DFT results

Crystal & Symmetry & Case & Functional & Formation energy E$_f$ [eV] \\
\hline
SnGeSe$_2$ & P3m1, #156 & neutral selenium vacancy (VSe) (site 3 of 6), relative to the pure elements, supercell of 36 atoms & PET-MAD-S 1.6 (machine-learned potential) & 2.12 \\
Cu2HgI4 & P-42m & neutral H interstitial, 28-atom cell, from the pure elements & MACE-MPA-0 (machine-learned potential) & 0.64 \\